Computed values

[r2SCAN] Ca5MgNi4 (space group No. 12): elastic stiffness constant C46 = 10.6 GPa
[r2SCAN] AgGeS2 (space group No. 31): elastic stiffness constant C44 = 20.1 GPa, elastic stiffness constant C55 = 13.9 GPa, elastic stiffness constant C66 = 9.6 GPa
[r²SCAN+rVV10] PdPt3In2Te6 (space group No. 164): elastic stiffness constant C11 = 116 GPa, elastic stiffness constant C12 = 42.5 GPa, elastic stiffness constant C13 = 41.7 GPa, elastic stiffness constant C33 = 73.8 GPa, elastic stiffness constant C44 = 30.7 GPa, elastic stiffness constant C14 = 16.7 GPa
[r2SCAN] LiNH2SO3 (space group No. 29): elastic stiffness constant C11 = 46.2 GPa, elastic stiffness constant C12 = 2.8 GPa, elastic stiffness constant C13 = -1.4 GPa, elastic stiffness constant C22 = 37.8 GPa, elastic stiffness constant C23 = 2.0 GPa, elastic stiffness constant C33 = 45.1 GPa
[r²SCAN+rVV10] Y4SiTe2Se (space group No. 10): elastic stiffness constant C44 = 60.3 GPa, elastic stiffness constant C55 = 58.5 GPa, elastic stiffness constant C66 = 46.4 GPa, elastic stiffness constant C15 = -20.7 GPa, elastic stiffness constant C25 = 21.3 GPa, elastic stiffness constant C35 = 0.3 GPa
[r2SCAN] CaYPd2Si4 (space group No. 38): elastic stiffness constant C44 = 40.6 GPa, elastic stiffness constant C55 = 59.6 GPa, elastic stiffness constant C66 = 51.9 GPa
[r2SCAN] La6AlGe2 (space group No. 71): elastic stiffness constant C44 = 28.9 GPa, elastic stiffness constant C55 = 24.9 GPa, elastic stiffness constant C66 = 23.8 GPa
[r2SCAN] Ca2Ag3Au2 (space group No. 12): elastic stiffness constant C46 = 8.3 GPa
[r2SCAN] CrFe4Ir (space group F-43m): elastic stiffness constant C11 = 271 GPa, elastic stiffness constant C12 = 130 GPa, elastic stiffness constant C44 = 123 GPa
[r2SCAN] YTiAu4 (space group P4/mmm): elastic stiffness constant C11 = 151 GPa, elastic stiffness constant C12 = 127 GPa, elastic stiffness constant C13 = 100 GPa, elastic stiffness constant C33 = 228 GPa, elastic stiffness constant C44 = 43.4 GPa, elastic stiffness constant C66 = 88.9 GPa
[r2SCAN] Mg2Ir2B (space group No. 71): elastic stiffness constant C44 = 54.5 GPa, elastic stiffness constant C55 = 11.2 GPa, elastic stiffness constant C66 = 88.9 GPa
[r2SCAN] Sc3Pd4Si4 (space group No. 71): elastic stiffness constant C11 = 228 GPa, elastic stiffness constant C12 = 89.5 GPa, elastic stiffness constant C13 = 102 GPa, elastic stiffness constant C22 = 282 GPa, elastic stiffness constant C23 = 85.2 GPa, elastic stiffness constant C33 = 261 GPa
[r2SCAN] K3(CO3)F (space group No. 167): elastic stiffness constant C11 = 61.1 GPa, elastic stiffness constant C12 = 22.8 GPa, elastic stiffness constant C13 = 24.8 GPa, elastic stiffness constant C33 = 46.8 GPa, elastic stiffness constant C44 = 14.5 GPa, elastic stiffness constant C14 = 1.9 GPa
[r2SCAN] Nb4GaC2N (space group No. 187): elastic stiffness constant C11 = 400 GPa, elastic stiffness constant C12 = 111 GPa, elastic stiffness constant C13 = 155 GPa, elastic stiffness constant C33 = 347 GPa, elastic stiffness constant C44 = 136 GPa
[r2SCAN] EuHP4O12 (space group No. 2): elastic stiffness constant C24 = -2.9 GPa, elastic stiffness constant C25 = -7.0 GPa, elastic stiffness constant C26 = 5.2 GPa, elastic stiffness constant C34 = -7.2 GPa, elastic stiffness constant C35 = -10.2 GPa, elastic stiffness constant C36 = -1.0 GPa
[r²SCAN+U] CaFe2Si4O12 (space group No. 5): elastic stiffness constant C11 = 208 GPa, elastic stiffness constant C12 = 77.2 GPa, elastic stiffness constant C13 = 62.6 GPa, elastic stiffness constant C22 = 191 GPa, elastic stiffness constant C23 = 74.9 GPa, elastic stiffness constant C33 = 271 GPa